First-principles data

Ca3GeCl8 [R-3m]; r2SCAN+rVV10; quadrupole coupling size (Ge) 7.44 MHz; highest NQR line (Ge) 1.24 MHz
Ti2CoNi [Amm2]; r²SCAN; quadrupole coupling size (Ni) 11.0 MHz; highest NQR line (Ni) 5.51 MHz
Ti2AuGa [Cmmm]; r²SCAN; quadrupole coupling size (Ga) 35.2 MHz; highest NQR line (Ga) 17.7 MHz
η-Nb3Fe3N; r²SCAN; quadrupole coupling size (N) 0.168 MHz; highest NQR line (N) 0.126 MHz
Y2Pd3Zn [P63/mmc]; r²SCAN; quadrupole coupling size (Zn) 11.5 MHz; highest NQR line (Zn) 3.46 MHz
ordered Hf0.5Zr0.5TaSn [I4mm]; r²SCAN; quadrupole coupling size (Zr) 30.2 MHz; highest NQR line (Zr) 9.07 MHz; field gradient Vzz (Ta) -14.6 ×10²¹ V/m²; field gradient's asymmetry (Ta) 0.01; quadrupole coupling size (Ta) 1120 MHz; highest NQR line (Ta) 240 MHz
Au2Zn2In [P4/mbm]; r²SCAN; quadrupole coupling size (In) 74.8 MHz; highest NQR line (In) 12.5 MHz
CaPdAu [Imma]; r²SCAN; quadrupole coupling size (Pd) 180 MHz; highest NQR line (Pd) 53.9 MHz
ZnMoN2 [P63mc]; r²SCAN; quadrupole coupling size (Mo) 2.14 MHz; highest NQR line (Mo) 0.641 MHz
Mg3PtGa3Si2 [P-62m]; r²SCAN; quadrupole coupling size (Ga) 11.7 MHz; highest NQR line (Ga) 6.54 MHz; field gradient Vzz (Si) -1.70 ×10²¹ V/m²; field gradient's asymmetry (Si) 0.00
MgHf3Mn2 [P4/mmm]; r²SCAN; quadrupole coupling size (Mn) 15.2 MHz; highest NQR line (Mn) 4.55 MHz
La2Ru2Cu [C2/c]; r²SCAN; quadrupole coupling size (Ru) 69.8 MHz; highest NQR line (Ru) 20.2 MHz; field gradient Vzz (Cu) -4.70 ×10²¹ V/m²; field gradient's asymmetry (Cu) 0.64; quadrupole coupling size (Cu) 25.0 MHz; highest NQR line (Cu) 13.3 MHz
KMoO(P2O7) [P21/c]; r2SCAN+U; quadrupole coupling size (Mo) 1.72 MHz; highest NQR line (Mo) 0.476 MHz
Cs3RbK2F6 [C2/m]; r²SCAN; quadrupole coupling size (K) 1.72 MHz; highest NQR line (K) 0.859 MHz
Ir2NiGe [Fmmm]; r²SCAN; quadrupole coupling size (Ge) 7.24 MHz; highest NQR line (Ge) 1.16 MHz
C5H3NOS [P21/c]; r2SCAN+rVV10; quadrupole coupling size (N) 3.23 MHz; highest NQR line (N) 2.79 MHz; field gradient Vzz (S) 17.3 ×10²¹ V/m²; field gradient's asymmetry (S) 0.58; quadrupole coupling size (S) 29.0 MHz; highest NQR line (S) 15.3 MHz